Computed values

With mBEEF, we obtain for rhombohedral CdH12TeO9 (#146) (P = 3 GPa) (remark: doubtful) a harmonic average of the effective mass of holes over crystal directions of 4.636 m0.